Computed values

Q: What does PBEsol+D3(BJ) give for Ga<sub>6</sub>As<sub>3</sub>P<sub>2</sub>Sb [Cm, monoclinic] (remark: doubtful: it includes the strain energy of another functional's geometry)?
A: The mixing energy relative to Ga<sub>6</sub>P<sub>5</sub>Sb and Ga<sub>6</sub>As<sub>5</sub>Sb in the Cm structure is 14.52 meV atom⁻¹.